Calculated properties

## La6Ir3O (Cmc21)
r²SCAN results
O 2p electron count per atom (filled states): 4.7
occupied O 2p band center relative to the Fermi level: -5.01 eV

## Hf2Ti4C3P3 (#15)
r²SCAN results
Fermi-level density of states: 0.55 per eV per atom

## Y6ZnBi2 (P-62m)
r2SCAN+rVV10 results
Bi 6p electron count per atom (filled states): 3.8
occupied Bi 6p band center relative to the Fermi level: -3.18 eV

## NiPd2Zn3 (P4/mmm)
r²SCAN results
hyperbolic window width: 0.00 eV
average imaginary part of the interband relative permittivity (800–2500 nm): 19